Formula & Symmetry & System & Theory & Remark & Result \\
\hline
ordered PbZr₀.₅Ti₀.₅O₃ & #160 & Cr-on-Ti substitution & DFT (r2SCAN) & this charge state isn't settled & distance between Cr and its nearest neighbor O in the +2 charge state 1.70 Å; chromium displacement from the lattice site in the +2 charge state 0.04 Å; distance between Cr and its nearest neighbor O in the +1 charge state 1.65 Å; chromium displacement from the lattice site in the +1 charge state 0.03 Å; distance between Cr and its nearest neighbor O in the 0 charge state 1.82 Å; chromium displacement from the lattice site in the 0 charge state 0.05 Å \\
(111) surface of TiN with a full oxygen overlayer where the next nitrogen layer would lie and hydrogen on every third oxygen atom & - & N atom (in C6H20N3Sn, which has no bond to the surface; bonded to 2 C and Sn) of reacted Sn(NMe2)4 (split into C6H20N3Sn (with H2 from the slab, with no bond to the surface) and C2H7N (with H from the slab, with no bond to the surface)), coverage = 1.08/nm2 & r2SCAN on r2SCAN+rVV10 geometries & an idealized termination; other products may be lower; the hole is probably overscreened in this small cell; a charge-transfer final state, so the main line may lie higher & Bader charge on core-ionised N, counting the hole's positive charge -1.20 e; screening electrons gained by the adsorbate with the core hole (Bader count, which overstates charge transfer) 0.49 \\
gas-phase dissociation RuMeCl2⁺ → RuCl2⁺ + CH3 & - & - & ωB97M-V//ωB97X-D3(BJ) & not checked against measurements; a ground state's spin is unsure & dissociation energy at 0 K 2.40 eV \\
MeOH adsorbed on Si(111), with one CH3 on each top Si atom & - & adsorbed as the whole molecule, 0.87 per square nanometre & rev-vdW-DF2//r2SCAN+rVV10 & not checked against measurements & electronic adsorption energy ΔE_ads, exothermic negative -0.17 eV \\
splitting in aqueous solution, by the F⁻ anion with the NH₄⁺ cation, of the Si–N bond in the Si(NH₂)₂F-NHSiH₃ cluster used to model silicon nitride & - & 3 more waters included explicitly, 1 mol dm⁻³ etchant with its components already associated, proceeds associatively & LC-ωPBE-D3(BJ)/SMD//B3LYP-D4 & this method missed its lab check & G(reactant complex) − G(separated reactants) at 25 °C 22.2 kJ/mol; Gibbs energy of activation Δ‡G for TS1 measured from the isolated reactants (formation of the Si-F bond, 25 °C) 34.3 kJ/mol; free energy of intermediate 1 (adduct) at 25 °C with respect to the separated reactants 13.2 kJ/mol; relative free energy of the second transition structure (H transfer) at 25 °C, with the sum of the isolated reactants set to zero 30.5 kJ/mol; Gibbs energy ΔG of the 2nd intermediate (addition complex) relative to the infinitely separated reactants at 25 °C 24.7 kJ/mol; Gibbs free energy of TS3 (Si-N bond cleavage) relative to the separated reactants at 25 °C 35.8 kJ/mol \\
non-crystalline In–Ga–Zn oxide with [In]:[Ga]:[Zn] = 2:1:2 & - & O atom (bonded to 2 In and 2 Zn; 3.00 Å from the defect) at an O vacancy (charge 0; the missing O was bonded to 3 In and 1 Ga; nearest metals Ga at 1.6 Å, In at 1.9 Å, In at 2.4 Å, In at 2.4 Å and Ga at 3.5 Å) & LAK on r2SCAN geometries & such values missed their lab check; a learned potential made the glass & electric quadrupole coupling constant C_Q of the O-17 nucleus -1.71 MHz \\
rutile GeO₂ & #136 & vacant O site, charge +1, spin 1/2, about C2v symmetry, nucleus: Ge with 5 O at 1.78 to 1.85 Å, 3.7 Å from the atom with the most spin & r2SCAN on HSE06 geometries & this charge is never the stable one & e²qQ/h of ⁷³Ge -21.8 MHz; atomic spin population (Voronoi partitioning) 0.056 electrons \\
B substituting for Si at the coincidence interface of tetragonal MoSi2(110) with Ta-terminated WC-type TaN(0001) & - & one solute atom per 0.71 nm², matched at 4:9 surface cells, rotated by 0.1°, TaN strained by 2.8% and 2.5% & RPBE & the same calculation in r2SCAN missed its lab check; an idealized interface, with no sites tried inside the TaN; the conductor would break within itself first & ΔW_sep per solute atom (Rice-Wang), solute on the TaN fracture surface, negative for embrittlement 0.20 eV \\